## BiW₃O₉ (#63)
DFT-r2SCAN results
mass per unit volume: 8.26 g/cm3
energy above the convex hull of competing phases: 50 meV atom⁻¹
cohesive energy E_c: 6.07 eV per atom
DOS(E_F): 0.32 per eV per atom

## K2TiSe3 (Cmc21)
DFT-r2SCAN results
mass per unit volume: 3.33 g/cm3
cohesive energy E_c: 3.78 eV per atom

## Lu₄Sc₂Ru₂Al (#71)
DFT-r2SCAN results
mass per unit volume: 8.37 g/cm3
energy above the convex hull of competing phases: 61 meV atom⁻¹
cohesive energy E_c: 5.00 eV per atom
DOS(E_F): 0.57 per eV per atom

## TlOs2O6 (Fd-3m)
DFT-PBE results
mass per unit volume: 8.56 g/cm3
energy above the convex hull of competing phases: -49 meV atom⁻¹
cohesive energy E_c: 5.18 eV per atom
DOS(E_F): 0.30 per eV per atom

## rhombohedral LaCrO₃
r2SCAN+U results
mass per unit volume: 6.75 g/cm3
energy above the convex hull of competing phases: -126 meV atom⁻¹
experiment: LaCrO3 (Pnma): density 6770 kg/m³ (298 K, from lattice constants)

## Ni₆Be₃C (#65)
DFT-r2SCAN results
mass per unit volume: 7.09 g/cm3
energy above the convex hull of competing phases: 89 meV atom⁻¹
cohesive energy E_c: 4.88 eV per atom
DOS(E_F): 0.42 per eV per atom

## FeGaGe (P4/nmm)
r2SCAN+rVV10 results
mass per unit volume: 7.40 g/cm3
energy above the convex hull of competing phases: 56 meV atom⁻¹
cohesive energy E_c: 4.03 eV per atom
DOS(E_F): 0.32 per eV per atom

## Tl₂CrVCl₆ (#5)
DFT-r2SCAN results
mass per unit volume: 4.71 g/cm3
energy above the convex hull of competing phases: 2 meV atom⁻¹
cohesive energy E_c: 3.44 eV per atom

## Sr₂NiTaO₆ (#12)
DFT-r2SCAN results
mass per unit volume: 6.59 g/cm3
energy above the convex hull of competing phases: 44 meV atom⁻¹
cohesive energy E_c: 6.05 eV per atom

## Th2Co9Ni8 (R-3m)
DFT-r2SCAN results
mass per unit volume: 10.04 g/cm3
energy above the convex hull of competing phases: 36 meV atom⁻¹
cohesive energy E_c: 4.98 eV per atom
DOS(E_F): 0.78 per eV per atom

## LuPaRh₂ (#225)
DFT-r2SCAN results
mass per unit volume: 12.89 g/cm3
cohesive energy E_c: 6.13 eV per atom
DOS(E_F): 1.301 per eV per atom

## CoF₄ (#1)
r2SCAN+U results
mass per unit volume: 2.90 g/cm3
energy above the convex hull of competing phases: 46 meV atom⁻¹

## Ag₃F₈ (#2)
DFT-r2SCAN results
mass per unit volume: 5.08 g/cm3
energy above the convex hull of competing phases: 11 meV atom⁻¹
cohesive energy E_c: 2.63 eV per atom

## CaNi₂Be₂ (#139)
DFT-r2SCAN results
mass per unit volume: 4.31 g/cm3
cohesive energy E_c: 3.84 eV per atom
DOS(E_F): 0.386 per eV per atom

## CsTiF₄ (#74)
DFT-r2SCAN results
mass per unit volume: 3.65 g/cm3
energy above the convex hull of competing phases: 54 meV atom⁻¹
cohesive energy E_c: 4.95 eV per atom

## Cs₂GeO₃ (#63)
r2SCAN+U results
mass per unit volume: 4.79 g/cm3